Ca2ZrF8 (I-42m)
functional: r²SCAN
formation energy from the elements: -4.15 eV per atom

Mn2Ga5 (P4/mbm)
functional: r2SCAN, from the optical spectrum
Drude plasma frequency: 3.56 eV

Sr2Ir2CuSi3 (Amm2), spin-orbit: if heavy
functional: Eliashberg theory (on r2SCAN's linear response, with PBEsol's spin-orbit correction)
ξ_clean (r²SCAN, incl. spin-orbit coupling correction, if any): 2192 nm
r2SCAN λ⟨ω²⟩ with spin-orbit correction where applied: 187 meV²

K2HgSnSe4 (I-42m)
functional: r2SCAN+rVV10
formation energy from the elements: -0.88 eV per atom